Computed values

DFT-HSE06 run on Sc3NiZn2 (P4/mmm, No. 123), (1 0 1) face, 12.3 Å thick film finished: work function = 3.15 eV
r²SCAN+D3(BJ) run on Mg2VI6 (P-31m), neutral F interstitial, 27-atom cell finished: largest shift of a host atom = 1.552 Å
DFT-PBEsol run on Ti3Co2Ga3 (P31m), neutral Ga-on-Ti antisite, 24-atom cell finished: density of states within about 0.4 eV of the Fermi level = 0.619 states/eV per atom
r²SCAN+SOC run on TiGaAl (I41/amd, No. 141) finished: volume = 15.6 Å³/atom